gas-phase reaction VCl4 + H2O → VCl3(OH) + HCl | r2SCAN-D4//PBE0-D3(BJ) (remark: not checked against measurements; the barrier from the reactants' complex may be much higher) | activation enthalpy at 298 K (one step, from separated reactants) 27.5 kJ/mol
2-atom Mo cluster adsorbed on Si(111) whose top Si atoms each carry one CH3, most stable configuration found, no reaction with the surface | r2SCAN+rVV10 (remark: this method missed its lab check; rests on an intact structure that is metastable against reacting with the surface) | energy per atom relative to the bulk metal 4.51 eV | binding energy per atom against free atoms (positive if bound) 1.48 eV
hydroxylated α-Al2O3(0001), with 15.3 bridging OH per nm², O atom (in a molecule with no bond to the surface; bonded to C; accepting 3 H bonds from O) of intact adsorbed hexafluoroacetylacetone (enol), coverage 0.73 per nm² | HSE06 ΔSCF on r2SCAN+rVV10 geometries (remark: its lab check passed, but had no case like this; at best metastable, as a reacted form is lower; less sure, as electrons probably drifted into a level that the hole pulls down; a charge-transfer final state, so the main line may lie higher) | core-level O 1s binding energy (from the vacuum level of the adsorbate-free surface, calibrated to one measured line) 537.48 eV | core-level O 1s binding-energy shift (relative to the substrate's own line) 3.33 eV
Lu-substituted wurtzite AlN (16.7% cation-site substitution), (0001)-oriented film at +2% biaxial strain, single Al40Lu8N48 special quasirandom structure, lowest unconstrained polarization-switching path found for 48 formula units | DFT (PBEsol) (remark: not checked against measurements) | switching barrier 64.4 meV per formula unit
monoclinic zirconia, Cu atom occupying a Zr lattice site (CuZr), +2 charge state, S = 3/2, symmetry close to C1 | HSE06 hybrid DFT (remark: a lower, rearranged state exists; the ground state is unsure) | net spin on all the Cu atoms 0.01 electrons | net spin on all the O atoms 3.10 electrons | net spin on all the Zr atoms -0.10 electrons
the gas-phase reaction VO(OtBu)3 → VO(OH)(OtBu)2 + Me2C=CH2 | ωB97M(2)//PBE0-D3(BJ) (remark: not checked against measurements) | reaction enthalpy at 298 K 85.1 kJ/mol
reaction Ru(CH3NC(CH2)NCH3)(Me-amd)* → Ru(Me-amd)* + CH3NC(CH2)NCH3* on Ru(10-11), Me-amd: N,N'-dimethylacetamidinate | harmonic transition-state theory on rev-vdW-DF2 (remark: this method missed its lab check on barriers; no saddle was found on the path) | log10 of the forward rate constant in s⁻¹ (200 °C) -4.2 | log10 of the forward rate constant in s⁻¹ (300 °C) -0.9 | log10 of the forward rate constant in s⁻¹ (400 °C) 1.5 | log10 of the backward rate constant in s⁻¹ (300 °C, per site at unit coverages) 0.6
a Si dangling bond (backed by three O) near the interface of SiO2 on the polar faces of 4H-SiC, 4.6 Å into the amorphous SiO2 from interface 1, the Si face, (0001), of 4H-SiC against SiO2, total charge 0, reaction: Si• + HF → Si-F + H | LC-ωPBE (remark: one path at one site in one model; the released atom ends up bonded, not free; an end point may not be fully relaxed; more than one step, with one saddle converged; the reactants have a lower arrangement; not checked against measurements) | forward barrier 0.93 eV
gaseous LaMe2(OH), name: hydroxodimethyllanthanum | binary-encounter-Bethe (BEB) theory on Hartree-Fock orbitals with an ωB97M-V threshold (remark: not checked against measurements; Hartree-Fock's electronic state may differ from DFT's) | total electron-impact ionization cross section at 10 eV 0.693 Å² | total electron-impact ionization cross section at 12 eV 1.53 Å² | total electron-impact ionization cross section at 15 eV 3.33 Å² | total electron-impact ionization cross section at 20 eV 6.51 Å² | total electron-impact ionization cross section at 30 eV 10.5 Å² | total electron-impact ionization cross section at 50 eV 13.8 Å²
TiCl(NH2)2 → TiCl(NH2) + NH2 (gas phase) | ωB97M-V//ωB97X-D3(BJ) (remark: not checked against measurements) | bond dissociation energy at 0 K 3.97 eV
Ba4Hf3O10 (Ruddlesden-Popper), unstressed I4/mmm phase, ideal Ruddlesden-Popper setting with a ≤ b | DFT (PBEsol) (remark: the same calculation in r2SCAN+rVV10 missed its lab check; its symmetry isn't settled) | soft-mode frequency along a 99 cm-1 | soft-mode frequency along b 99 cm-1 | soft-mode frequency along c 114 cm-1 | soft-mode share of the ionic permittivity along a 0.22 | soft-mode share of the ionic permittivity along b 0.22 | soft-mode share of the ionic permittivity along c 0.16
non-crystalline HfO2 layer over a non-crystalline InGa3Zn2O8 underlayer, Ga atom (bonded to 4 O at 1.82 to 1.95 Å; 2.5 Å from the defect's centre; 5.1 Å into the amorphous InGa3Zn2O8 from the interface) at an O vacancy (charge +2; 4.1 Å into the amorphous InGa3Zn2O8 from the interface) in a stack | r2SCAN ΔSCF on HSE06 geometries (remark: atoms' shifts narrowly missed their lab check; one small model of the interface; includes a wider rearrangement of the stack; atoms move off their sites) | core-level Ga 2p binding-energy shift (relative to the mean line inside the amorphous InGa3Zn2O8 without the defect) 0.78 eV
gas-phase dissociative ionization e⁻ + Zr(iPr)Cl3 → ZrCl3⁺ + iPr + 2 e⁻ | ωB97M-V//ωB97X-D3(BJ) (remark: not checked against measurements) | thermochemical threshold energy at 0 K 10.54 eV
amorphous SiO2 with 4.1 OH per 100 Å² of surface, reaction O-H* + Hf(MeCp)2Me(OMe) → O-Hf(MeCp)2Me* + MeOH (Hf(MeCp)2Me(OMe) = methoxo(methyl)bis(methylcyclopentadienyl)hafnium) at a full inhibitor layer of trimethoxy(propyl)silane (bound by Si(nPr)(OMe)3 + H* → SiC5H13O2* + CH4O; 2.8 per nm²), less one molecule per cell,, 1.45 nm² surface unit cell | HSE06-D3(BJ)//r2SCAN+rVV10 (remark: not checked against measurements; one patch of a glass that a learned potential made; the slab has a lower form) | transition-state energy (relative to the separated reactants) 0.08 eV | activation barrier (from the adsorbed state) 0.98 eV | shift of the transition-state energy by the inhibitor (inhibited less uninhibited surface, each at its best site) 1.02 eV | reaction energy (from the separated reactants to the separated products) -0.10 eV
Cu (copper) (space group No. 225), vacancy-assisted Si migration, replacing copper, with a copper-site vacancy as its partner | r2SCAN meta-GGA | Bader charge of Si (at the transition state) 0.33 e | magnetic moment of Si (at the transition state) 0.0 μB | relaxation volume (at the transition state) -1.2 Å³ | shortest Si-Cu distance (at the transition state) 2.28 Å
single O atom adsorbed on free-standing puckered SnS monolayer | r2SCAN+rVV10 (remark: not checked against measurements) | binding energy of the free neutral atom to the sheet (positive if bound) 3.98 eV